When the (100) surface of K2Mo2O7 in P-1 (ending in O over O, from the bulk band edges) is calculated with HSE06 hybrid DFT, the electron affinity is 3.2 eV.

We ran r2SCAN with HSE06 band edges on a $\mathrm{N_{O}}$ center in rhombohedral Li$_4$Ta$_3$NbO$_{12}$ in #146 (9b position, fractional coordinates 0.05, 0.34, 0.61) and found that its emission width at 300 K (electron capture at charge 0) is 0.74 eV.

We ran r2SCAN meta-GGA on a neutral $\mathrm{V_{Sc}}$ center in cubic YSc$_3$O$_6$ in #206 (μ_Sc at the Sc-rich limit) and found that its unrelaxed formation energy is 15.52 eV and its change of net moment is 1 μB.

We ran HSE06 hybrid DFT on the hexagonal Zn$_4$InGaO$_7$ (0001) surface in #194 (half a layer of GaO termination above O, from the bulk band edges) and found that its ionization potential is 7.1 eV.

When Ba on Rb's site in RbGaCr2O8 in C2/m (in equilibrium with the phases into which the crystal would decompose) is calculated with r2SCAN with HSE06 band edges (remark: further charges may be stable), the formation energy with Fermi level in mid gap is 0.27 eV.

We ran r2SCAN meta-GGA on the monoclinic rubidium dihydrogen phosphite (010) surface in #14 (H (out of H$_2$O) termination above Rb (out of RbO), half a layer of P$_2$O$_2$, O (out of RbO), 2 H, O, HO (out of H$_2$O) and O) and found that its tensile surface stress averaged over directions is 0.0 N/m.

When a $\mathrm{Li_{Zn}}$ center in 15R-zinc monosulfide in #160 (3a (0, 0, 0)) is calculated with DD-RSH-CAM (remark: further charges may be stable), the transition level above valence band (+1/0) is 0.56 eV, the transition level below conduction band (+1/0) is 3.57 eV, the transition level above valence band (0/-1) is 0.58 eV and the transition level below conduction band (0/-1) is 3.56 eV. As measured, ZnS (phase not stated) has a defect level above the valence band of 150 meV (for Li, acceptor).

When a $\mathrm{N_{O}}$ center in wollastonite (monocalcium silicate) in #2 (2i site, fractional coordinates 0.27, 0.32, 0.28, growth regime where this defect forms most readily) is calculated with r2SCAN with HSE06 band edges, the formation energy with Fermi level in mid gap is 1.69 eV.